Calculated properties

| Formula | Symmetry | Theory | Result | observed |
|---|---|---|---|---|
| NiNdAs2 | #129 | r²SCAN | D_calc 7.50 g/cm³; decomposition energy ΔEd (compound minus competing phases) 62 meV/atom; Fermi-level density of states 0.80 per eV per atom | - |
| YCa2H2F5 | #44 | r²SCAN | D_calc 3.71 g/cm³; decomposition energy ΔEd (compound minus competing phases) 137 meV/atom; E_coh per atom 4.93 eV/atom | - |
| InHg4Cu3Pd2 | #123 | r²SCAN | D_calc 13.11 g/cm³; decomposition energy ΔEd (compound minus competing phases) 128 meV/atom; E_coh per atom 2.46 eV/atom; Fermi-level density of states 0.31 per eV per atom | - |
| PdLi2H4 | #136 | r²SCAN | D_calc 3.14 g/cm³; decomposition energy ΔEd (compound minus competing phases) 30 meV/atom | - |
| Pb4Tm2NaK | #123 | r²SCAN | D_calc 8.70 g/cm³; decomposition energy ΔEd (compound minus competing phases) 38 meV/atom; Fermi-level density of states 0.28 per eV per atom | - |
| BaNa4Sb2 | #166 | r²SCAN | D_calc 3.55 g/cm³; decomposition energy ΔEd (compound minus competing phases) 13 meV/atom; E_coh per atom 2.41 eV/atom | - |
| HgBa | #221 | r²SCAN | D_calc 7.77 g/cm³; E_coh per atom 1.84 eV/atom; Fermi-level density of states 0.69 per eV per atom | - |
| Mg2La3Si4B6 | #38 | r²SCAN | D_calc 4.42 g/cm³; decomposition energy ΔEd (compound minus competing phases) 37 meV/atom; E_coh per atom 5.33 eV/atom; Fermi-level density of states 0.17 per eV per atom | - |
| InLi4NaO4 | #13 | r²SCAN+rVV10 | D_calc 4.00 g/cm³; decomposition energy ΔEd (compound minus competing phases) 30 meV/atom; E_coh per atom 4.11 eV/atom | - |
| MoYB4 | #65 | r²SCAN | D_calc 5.96 g/cm³; E_coh per atom 6.42 eV/atom; Fermi-level density of states 0.05 per eV per atom | - |
| Ni2RhCdN | P4/mmm | r²SCAN | D_calc 9.59 g/cm³; decomposition energy ΔEd (compound minus competing phases) 36 meV/atom; E_coh per atom 4.17 eV/atom; Fermi-level density of states 0.76 per eV per atom | - |
| Ba3PbSe4 | Pm-3m | r²SCAN+rVV10 | D_calc 5.65 g/cm³; decomposition energy ΔEd (compound minus competing phases) 22 meV/atom; E_coh per atom 4.51 eV/atom | - |
| NF6H | #119 | r²SCAN+D4 | D_calc 2.12 g/cm³; decomposition energy ΔEd (compound minus competing phases) 29 meV/atom | - |
| PbSn4SiO4(PO4)2 | Cc | r²SCAN+rVV10 | D_calc 4.98 g/cm³; E_coh per atom 5.22 eV/atom | - |
| BeNi2Li | #225 | r²SCAN | D_calc 5.93 g/cm³; decomposition energy ΔEd (compound minus competing phases) 94 meV/atom; E_coh per atom 3.81 eV/atom; Fermi-level density of states 0.37 per eV per atom | - |
| Mg2BaLi2Ge2 | #166 | r²SCAN+rVV10 | D_calc 3.63 g/cm³; E_coh per atom 2.97 eV/atom; Fermi-level density of states 0.061 per eV per atom | - |
| TlI | Fm-3m | r²SCAN+rVV10 | D_calc 6.55 g/cm³; decomposition energy ΔEd (compound minus competing phases) 20 meV/atom; E_coh per atom 2.61 eV/atom | TlI (Cmcm): cohesive energy = 425 kJ/mol (heats of formation); TlI (phase not stated): density = 7.1 g/cm³ (one of two forms listed, form not named) |
| rubidium auride | #137 | r²SCAN | D_calc 6.40 g/cm³; decomposition energy ΔEd (compound minus competing phases) 12 meV/atom; E_coh per atom 2.40 eV/atom; Fermi-level density of states 0.41 per eV per atom | RbAu (CsCl type, Pm-3m): density = 6.78 g/cm³ |
| Ba2InNbO6 | Fm-3m | r²SCAN | D_calc 6.70 g/cm³; decomposition energy ΔEd (compound minus competing phases) -61 meV/atom; E_coh per atom 5.90 eV/atom | - |
| Nb2ScB4C | #166 | r²SCAN | D_calc 5.96 g/cm³; E_coh per atom 7.00 eV/atom; Fermi-level density of states 0.275 per eV per atom | - |
| YbTh | Pm-3m | r²SCAN+rVV10 | D_calc 10.86 g/cm³; decomposition energy ΔEd (compound minus competing phases) 108 meV/atom; E_coh per atom 4.20 eV/atom; Fermi-level density of states 1.01 per eV per atom | - |
| SrPd2Ge | P63/mmc | r²SCAN | D_calc 7.12 g/cm³; decomposition energy ΔEd (compound minus competing phases) 42 meV/atom; E_coh per atom 4.16 eV/atom; Fermi-level density of states 0.49 per eV per atom | - |
| Na2Tl2P2S6 | C2/m | r²SCAN+rVV10 | D_calc 3.90 g/cm³; decomposition energy ΔEd (compound minus competing phases) 7 meV/atom; E_coh per atom 3.45 eV/atom | - |
| In6Sr | #125 | r²SCAN | D_calc 6.50 g/cm³; E_coh per atom 2.61 eV/atom; Fermi-level density of states 0.35 per eV per atom | - |
| AlYbSi | #63 | r²SCAN | D_calc 6.54 g/cm³; decomposition energy ΔEd (compound minus competing phases) 20 meV/atom; E_coh per atom 3.96 eV/atom; Fermi-level density of states 0.81 per eV per atom | - |
| TlLi2Sb | #225 | r²SCAN | D_calc 6.45 g/cm³; decomposition energy ΔEd (compound minus competing phases) 38 meV/atom; E_coh per atom 2.42 eV/atom | - |
| Be3Ni4Si3 | #6 | PBEsol | D_calc 5.32 g/cm³; Fermi-level density of states 0.24 per eV per atom | - |
| Nb2NiS5 | #63 | r²SCAN+rVV10 | D_calc 4.27 g/cm³; decomposition energy ΔEd (compound minus competing phases) 43 meV/atom; E_coh per atom 5.27 eV/atom; Fermi-level density of states 0.14 per eV per atom | - |
| TlSrLi | #194 | PBEsol | D_calc 5.82 g/cm³; Fermi-level density of states 0.93 per eV per atom | - |
| Li2ThC3N6 | #155 | PBEsol | D_calc 3.98 g/cm³ | - |
| ScY2Si2 | #127 | r²SCAN | D_calc 4.15 g/cm³; decomposition energy ΔEd (compound minus competing phases) -3 meV/atom; E_coh per atom 5.15 eV/atom; Fermi-level density of states 0.54 per eV per atom | - |
| dibismuth tetroxide | #15 | r²SCAN | D_calc 9.34 g/cm³; decomposition energy ΔEd (compound minus competing phases) -1 meV/atom; E_coh per atom 3.75 eV/atom | - |